{"formula": "amorphous In-Ga-Zn oxide (In:Ga:Zn = 4:2:3)", "case": "O atom (of a hydroxyl; neighbours Zn at 2.03 Å (which has 4 O), Zn at 2.05 Å (5 O), In at 2.26 Å (5 O); H at 0.979 Å; 0.98 Å from the defect) at interstitial H (charge +1; as a hydroxyl; nearest metals Zn at 2.3 Å, Zn at 2.4 Å, Zn at 2.4 Å, In at 2.5 Å and Ga at 3.0 Å), 1 eV broadening, energy scale calibrated to ZnO's measured peak", "xc": "LAK with a full core hole on r2SCAN geometries", "remark": "such values missed their lab check; a learned potential made the glass", "onset energy of the oxygen K-edge NEXAFS spectrum at the 0.25 Mb level [eV]": 533.71, "O K-edge XAS centroid (528–548 eV) [eV]": 539.14, "O K-edge XAS peak position (1st of 2 peaks) [eV]": 537.0, "photon energy of O K-edge absorption peak 2 of 2 [eV]": 543.6}
{"formula": "hydroxylated monoclinic ZrO2(-111), with 4.5 bridging OH per nm²", "case": "band of the symmetric C-H stretch of CH3 bonded to Si (3 modes per cell) at the reacting site after the step O-H* + SiMe3(NMe2) → O-SiMe3* + HNMe2, 1.3 nm² cell", "xc": "PBEsol", "remark": "not checked against measurements; the product may have lower forms; rough, from few k-points", "sum of the two in-plane components of the infrared intensity per cell [km/mol]": 7.4}
{"formula": "gaseous AlCl(OH)", "case": "name: chloro(hydroxo)aluminium", "xc": "ωB97M-V//ωB97X-D3(BJ)", "aluminum 3s content of the orbital containing the added electron in the relaxed negative ion [%]": 55, "aluminum 3p content of the orbital containing the added electron in the relaxed negative ion [%]": 20, "chlorine 3p content of the orbital containing the added electron in the relaxed negative ion [%]": 11, "oxygen 2p content of the orbital containing the added electron in the relaxed negative ion [%]": 4, "fraction of the relaxed anion's excess-electron orbital outside the occupied free-atom shells [%]": 6, "r.m.s. radius of the attached electron's orbital in the geometry-optimised anion [Å]": 2.0}
{"formula": "InP", "sg": "F-43m", "case": "compressive loading in the [100] direction, uniaxial stress state", "xc": "r²SCAN", "lowest phonon frequency at 24% compressive strain (small-supercell wavevectors, translational modes excluded, negative if imaginary) [THz]": 1.44}
{"formula": "the gas-phase reaction YCl2(NCO) → YCl2 + NCO", "xc": "a collision-limit estimate on ωB97M(2)//PBE0-D3(BJ)", "remark": "not checked against measurements", "log10 of the upper limit to the high-pressure-limit rate constant (s⁻¹) at 200 °C": -38.3, "log10 of the upper limit to the high-pressure-limit rate constant (s⁻¹) at 300 °C": -28.4, "log10 of the upper limit to the high-pressure-limit rate constant (s⁻¹) at 400 °C": -21.5}
{"formula": "acac_ad + CH3OH_ad → Hacac_ad + CH3O_ad on the (111) surface of Rh", "case": "Hacac: acetylacetone (enol), acac: acetylacetonate", "xc": "rev-vdW-DF2", "breaking O-H bond distance at the TS [Å]": 1.90, "O-H separation at the saddle point for the nascent bond [Å]": 1.01, "TS imaginary mode frequency with a frozen slab (absolute value) [cm^-1]": 52, "net Bader charge of the adsorbate at the transition state [e]": -0.78, "zero-point energy contribution to the forward activation barrier [eV]": -0.05}
{"formula": "N dopant at the O site of amorphous In-Ga-O with cation ratio In:Ga = 3:1", "case": "in place of an O atom that was bonded to Ga at 1.93 and 1.93 Å and In at 2.13 Å, Fermi level at the bottom of the conduction band, with 1/2 N2 and 1/2 O2 as references", "xc": "HSE06 (relaxed in HSE06)", "remark": "a learned potential made the glass; not checked against measurements, and a related check on crystals missed; one site in one model", "formation energy in charge state +1 [eV]": 4.64, "formation energy in charge state 0 [eV]": 4.52, "formation energy in charge state -1 [eV]": 3.84}
{"formula": "one titanium atom on an unsupported, defect-free monolayer of 1H-MoTe2", "xc": "rev-vdW-DF2 on r2SCAN+rVV10 geometries", "remark": "not checked against measurements; assumes that the spin changes freely", "penetration barrier through the sheet from the most stable site [eV]": 3.19}
{"formula": "pristine monoclinic HfO2(-111) slab after swapping 5.3 O atoms per nm² for 2 Br atoms each", "case": "removal of one surface atom as HfBr4(g), periodic surface cell, 1.31 nm² in area", "xc": "HSE06//r2SCAN+rVV10", "remark": "not checked against measurements; a rebuilt layer, which a real surface needn't reach; an upper bound", "ΔE_removal at the most favorable site found, with any ligands drawn from the surface [eV]": 1.32}
{"formula": "pristine W(110)", "case": "reaction Hf(MeCp)2Me(OMe) → C14H19HfO* + H* (by C-H scission; Hf(MeCp)2Me(OMe) = methoxo(methyl)bis(methylcyclopentadienyl)hafnium) at a full inhibitor layer of ethanol (bound by EtOH → C2H5O* + ½ H2; 6.7 per nm²), less one molecule per cell,, 1.48 nm² of surface per supercell", "xc": "optB88-vdW//r2SCAN+rVV10", "remark": "not checked against measurements; a product has no bond to the surface, and might desorb; the reference layer relaxed to a lower form", "adsorbed-product state energy with respect to the isolated reactants [eV]": 0.39}
{"formula": "NiSi2", "sg": "Fm-3m", "case": "free-standing wire, 0.61 nm across and running along [100],, Ni4Si8 per period, 12 atoms in total", "xc": "RPBE on rescaled r2SCAN geometries", "remark": "this method missed its lab check on elements' work functions; partly reconstructed from the ideal cut; run without spin, though it may be magnetic", "work function Φ [eV]": 4.67}
{"formula": "HfSb2", "sg": "P4/nmm", "case": "geometry optimized at the r²SCAN level", "xc": "LAK + Boltzmann transport with a constant mean free path", "remark": "the same calculation in r2SCAN missed its lab check; may not be converged; so anisotropic that a polycrystal's value can lie far from the mean", "weak-field ordinary Hall coefficient at 295 K with the magnetic field along the a axis [×10⁻¹⁰ m³/C]": 4.59, "ordinary Hall resistivity per unit field ρH/B at 295 K for weak B along c (negative for electron-like conduction) [×10⁻¹⁰ m³/C]": 2.55, "orientation-averaged normal Hall coefficient at 295 K (low field, negative for n-type conduction) [×10⁻¹⁰ m³/C]": 3.91}
{"formula": "wurtzite GaN doped with 33.3% Yb on the cation sites", "case": "0 GPa, Ga32Yb16N48 quasirandom supercell, single configuration", "xc": "r2SCAN+rVV10", "remark": "this method missed its lab check", "optical dielectric constant normal to the c-axis": 5.82, "out-of-plane optical dielectric constant (parallel to c)": 5.93}
{"formula": "MoF3", "sg": "R-3c", "xc": "rev-vdW-DF2", "remark": "not checked against measurements; has imaginary modes; open d shells are described poorly without a U", "enthalpy of formation [eV atom⁻¹]": -2.28}
{"formula": "4H-SiC (space group P6₃mc) in which Bi replaces 2.08% of the C atoms (1.0×10²¹ cm⁻³)", "case": "neutral dopant in a periodic supercell, hexagonal site with 4 Si neighbors, undoped r2SCAN lattice parameters, 3m site symmetry, without SOC", "xc": "r²SCAN", "remark": "not checked against measurements; another form is close in energy, and other methods may prefer it", "electron–dopant coupling strength (RMS matrix element × cell volume, Δk = 1.18 Å⁻¹, 0.00 eV from the CB edge) [eV Å³]": 100}
{"formula": "wurtzite ZnO doped with 66.7% Mg on the cation sites", "case": "(0001) film, εxx = εyy = +1%, single SQS cell (Mg32Zn16O48)", "xc": "HSE06 on r2SCAN+rVV10 geometries", "remark": "this method missed its lab check", "calculated E_gap (counting any defect levels) [eV]": 4.07}